monoclinic hafnia (P2_1/c, no. 14), gold incorporated on the hafnium sublattice, total magnetic moment 1 μB for q = +2 and 0 μB for q = +1 by HISS + one-dimensional multiphonon theory with HSE06 coupling (remark: the host also self-traps holes; such values missed their lab check badly, and real capture can be far faster) -> direct multiphonon capture cross-section at 300 K (hole capture at charge +1) 9.1e-19 cm²